Calculations on FeB-type TiSi (Pnma) with DFT-PBE yield a density of states within about 0.2 eV of the Fermi energy of 0.314 states/eV per atom. Calculations on Sb_As^× in InBSbAs (P3m1) (36-atom simulation cell, with respect to the elemental phases) with DFT-PBE yield a formation energy of 0.96 eV. Calculations on ordered ScGe2In0.5Ga0.5Te5 (P3m1) with r2SCAN+rVV10 (remark: doubtful: the cell and its end members may not have kept one structure) yield an energy of mixing ΔE_mix (reference states: ScGe2InTe5 and ScGe2GaTe5, both in space group P3m1) of 1.784 meV/atom. With PBE+D3(BJ), we obtain for CaCdBr4 (P2/m) an average volume per atom of 30.4 Å^3/atom. With DFT-PBEsol, we obtain for a (110)-oriented bcc Au surface (film 11.5 angstroms in thickness) a density of states within about 0.2 eV of the Fermi energy of 0.306 states/eV per atom. With SevenNet-0 (machine-learned potential), we obtain for Va_Be^× in BeZn3O4 (I-42m) (32-atom simulation cell, with respect to the elemental phases) a formation energy of 8.14 eV. Calculations on a neutral F interstitial in Sc3AlO6 (R3) (40-atom cell, from the pure elements) with DFT-PBEsol yield a formation energy of 0.61 eV. With PBE+D3(BJ), we obtain for a (110)-oriented ordered Mg0.75Zn0.25O surface (P4/mmm) (film 8.5 angstroms in thickness) an ionisation energy of 4.84 eV. Calculations on an atomically thin sheet of ordered In0.5Ga0.5Se (R3m) (N = 3 layers) with PBE+D3(BJ) (remark: doubtful) yield an electron affinity χ of 4.85 eV. With SevenNet-0 (machine-learned potential), we obtain for Si_i^× in CoNiSi4 (P4/mmm) (24-atom supercell at -1% equibiaxial strain parallel to (001), pure elements as reservoirs) a formation energy of 3.76 eV. Calculations on Cu_Co in D019 MoCo3 (P6_3/mmc) (1 out of 18) with DFT-PBE yield a substitution energy E_sub of 0.71 eV. Calculations on Zn_Al (site 1 of 2) in NbWMo2Ru2Al2 (P-4m2) (doped with 12.5% zinc) with DFT-PBE yield a density of states within about 0.4 eV of the Fermi energy of 0.902 states/eV per atom.